DFT results

With DFT-HSE06, we obtain for a pair made of a beryllium-on-silicon substitution and a sulfur-on-carbon substitution in 4H-silicon carbide (space group P6₃mc, No. 186) (remark: shallow levels aren't counted) a highest stable charge of 1 e and a lowest stable charge of 0 e.

With DFT-HSE06, we obtain for a carbon-on-nitrogen substitution in zinc-blende boron nitride (remark: shallow levels aren't counted) a highest stable charge of 1 e and a lowest stable charge of -1 e.

With DFT-HSE06, we obtain for a pair made of an indium-on-gallium substitution and a vacancy on the gallium sublattice in gallium(III) nitride (GaN) (remark: In_Ga–v_Ga(+1) can rearrange into a lower defect; In_Ga–v_Ga can rearrange into a lower defect; shallow levels aren't counted) a highest stable charge of 1 e.

With DFT-HSE06, we obtain for a vacancy of Ge next to a vacancy of O in alpha-quartz GeO2 (space group P3121) (remark: v_Ge–v_O can rearrange into a lower defect; shallow levels aren't counted) a highest stable charge of 1 e.

With DFT-HSE06, we obtain for a pair made of a silicon-on-gallium substitution and a vacancy on the gallium sublattice in gallium(III) arsenide (GaAs) (remark: shallow levels aren't counted) a highest stable charge of 0 e and a lowest stable charge of -2 e.

Calculations on a pair made of a fluorine-on-oxygen substitution and a vacancy on the oxygen sublattice in disilicon dinitride oxide (Si₂N₂O) (space group Cmc2₁, No. 36) with DFT-HSE06 (remark: shallow levels aren't counted) yield a highest stable charge of 3 e and a lowest stable charge of -2 e.

Calculations on a silicon-on-yttrium substitution in cubic yttria with DFT-HSE06 (remark: shallow levels aren't counted) yield a highest stable charge of 2 e.

With DFT-HSE06, we obtain for a pair made of an arsenic-on-tellurium substitution and a phosphorus-on-tellurium substitution in cadmium telluride (CdTe) (remark: shallow levels aren't counted) a highest stable charge of 2 e and a lowest stable charge of -2 e.